With HSE06 ΔSCF on r2SCAN+rVV10 geometries, we obtain for a C atom (bonded to O and Co; C-O 1.17 Å, C-Co 1.72 Å) of intact adsorbed dicobalt hexacarbonyl tert-butylacetylene on fluorinated (-111) surface of monoclinic HfO2 with 18.3 F atoms per nm² (adsorbed at a surface density of 0.76 × 10¹⁴ per cm²) (remark: its lab check passed, but had no case like this; the surface is metastable, as it has a lower form; a bond of the surface opens; less sure, as electrons probably drifted into a level that the hole pulls down) an EB(C 1s) (adsorbate-free surface E_vac = 0, calibrated to one experimental line) of 293.56 eV.